First-principles data

compound	case	functional	remark	result
an O vacancy in amorphous InGaZnO4 of low density (5.53 g/cm³)	168-atom sample no. 6	DFT-r2SCAN	a learned potential made the glass; not checked against measurements; the RPA puts such levels lower in energy; corrected for the glass's own relaxation	depth of the thermodynamic transition level ε(+2/0) below the CBM, using the most stable site for each charge -0.12 eV
interstitial O<sub>2</sub> molecule in 1:2:1 amorphous In-Ga-Zn oxide (ratio In:Ga:Zn)	at a site beside a void where it rests at charge 0 as a triplet O2 molecule, with O bonded to In at 2.59 Å, and O bonded to In at 2.45 Å	HSE06 (relaxed in HSE06)	a learned potential made the glass; not checked against measurements, and a related check on crystals missed; one site in one model; includes a lasting rearrangement of the glass	(0/-1) CTL below the CBM 1.41 eV; (-1/-2) CTL below the CBM 0.51 eV
nitrogen incorporated in place of oxygen in an amorphous In-Ga-O network (In-to-Ga ratio of 1 to 2)	averaged across sites	DFT-r2SCAN	a learned potential made the glass; not checked against measurements, and a related check on crystals missed; the RPA puts such levels lower in energy	(+1/-1) CTL below the CBM 0.87 eV
V_O+H complex in a-GaZnO with Ga:Zn = 5:1	averaged over 5 sites with Ga2Zn1 surroundings	DFT-HSE06	a learned potential made the glass; not checked against measurements; the RPA puts such levels lower in energy	(+1/-1) CTL below the CBM -0.16 eV; (+1/-1) charge transition level below the conduction band minimum, after any downhill hop in each charge state -0.23 eV
interstitial O in a non-crystalline In-Ga-Zn mixed oxide (In:Ga:Zn = 1:1:2 by moles of metal)	peroxide-type site, coordination in charge state 0: O_a (Ga 1.93 Å, In 2.19 Å), O_b (In 2.07 Å, Zn 2.20 Å)	HSE06 (relaxed in HSE06)	a learned potential made the glass; not checked against measurements, and a related check on crystals missed; the RPA puts such levels lower in energy; one site in one model	(0/-2) CTL below the CBM 0.96 eV
hydrogen interstitial defect in a-Ga-Zn-O, Ga/Zn = 1/5	150-atom model no. 7	DFT-HSE06	a learned potential made the glass; not checked against measurements; the RPA puts such levels lower in energy	charge transition level ε(+1/-1) below the CBM using the lowest-energy site of each charge state (-1 state restricted to the hydride) -0.64 eV; depth of the thermodynamic transition level ε(+1/-1) below the CBM, using the most stable site for each charge -0.46 eV
N occupying the oxygen site in amorphous 2:3:1 In-Ga-Zn oxide	O site, originally CN = 3 with r(O–Ga) = 1.81, 1.87 Å and r(O–In) = 2.25 Å	DFT-HSE06	a learned potential made the glass; not checked against measurements, and a related check on crystals missed; a single hole may be bound too weakly; one site in one model	(+1/0) CTL below the CBM 0.95 eV; (0/-1) CTL below the CBM 1.39 eV; (+1/0) CTL above the VBM 1.64 eV; (0/-1) CTL above the VBM 1.20 eV
N occupying the oxygen site in amorphous 2:1:1 In-Ga-Zn oxide	in place of an O atom that had three In nearest neighbors at 2.02, 2.06 and 2.12 Å	DFT-HSE06	a learned potential made the glass; not checked against measurements, and a related check on crystals missed; the RPA puts such levels lower in energy; one site in one model	(+1/-1) CTL below the CBM 0.47 eV
self-trapped holes (a peroxide at charge +2) in amorphous In-Ga oxide (In:Ga = 1:1)	on atoms within a few Å of an O site at the top of the valence band, originally bonded to Ga at 1.85 Å, In at 2.06 Å, In at 2.16 Å	DFT-HSE06	a learned potential made the glass; not checked against measurements, and a related check on crystals missed; one site in one model	(+2/0) CTL below the CBM 1.66 eV; (+2/0) CTL above the VBM 1.11 eV